compound & symmetry & system & method & remark & result \\
\hline
Ba2GaAsP & Pmmn & - & r²SCAN+SOC & - & density of states within about 0.2 eV of the Fermi energy 0.350 states/eV per atom \\
potassium hexafluoroiridate(IV) (K2IrF6) & P-3m1 & - & r²SCAN+D3(BJ) & - & maximum site-projected spin moment 0.602 μ_B \\
Sr3V2AsO7 & Cm & close pair & HSE06 & doubtful & calculated largest energy gap near the Fermi level 1.336 eV \\
Sc2FeCo3 & - & slab model of the (10-10) surface, about 8 Å thick (on the ordered crystal's own axes), with Zr for the outermost Sc & AM05 & - & net spin moment 0.6 μB/atom \\
ordered Cs0.2Rb0.8Br & Immm & - & PBEsol & - & Debye temperature from elastic constants 131.7 K \\
MnFeCo5 & P2/m & - & PBEsol & doubtful & density of states within about 0.4 eV of the Fermi energy 1.313 states/eV per atom; spin polarization near E_F -32.73 %; maximum site-projected spin moment 1.651 μ_B; alloy formation enthalpy from the R-3m parent compounds Mn2Co5 and Fe2Co5 -11.32 meV per atom \\
ZrSn3S7Se & P3m1 & neutral tin vacancy (V_Sn) (site 2 of 3), 36-atom cell & DD-RSH-CAM & - & calculated gap between the highest occupied and lowest unoccupied levels 0.800 eV \\
PtAg & P-3m1 & (10-10) surface plane, 9.6 Å film & LDA & doubtful: the cells may differ in a second way, such as a distortion that only some of them made, so their differences needn't come from the stated change & density of states within about 0.2 eV of the Fermi energy 0.762 states/eV per atom \\
MgZn6Te7 & R3m & neutral native tellurium interstitial (Te_i), 42-atom cell, from the pure elements & mBEEF & doubtful: it includes the strain energy of another functional's geometry & ΔE_f 1.9 eV \\
Mg2NiBr6 & C2/m & two-dimensional structure, 1 layer & HSE03 & doubtful & electron effective mass 2.33 m_0 \\
ZrPtSSe3 & Cm & two-dimensional structure, 2 layers & r²SCAN+rVV10 & doubtful & electron affinity 4.9 eV \\
CoAsO4 & C2/m & - & sX-LDA & - & calculated E_g 5.1 eV \\
TiVCrMn & P4mm & (110) surface, 10.2 Å film & PBEsol & - & calculated E_g 0.0 eV \\
AlBiS2 & R-3m & (11-20) surface, 5.2 Å film & HSE06 & - & calculated min. direct gap 0.146 eV \\
Ca2PtAu & Amm2 & neutral calcium on the gold site (Ca_Au), 24-atom cell, from the pure elements & r2SCAN & - & ΔE_f 2.6 eV \\
Pb6S4SeTe & Cm & - & HSE06 & - & calculated largest energy gap near the Fermi level 1.354 eV; calculated gap between the highest occupied and lowest unoccupied levels 1.354 eV \\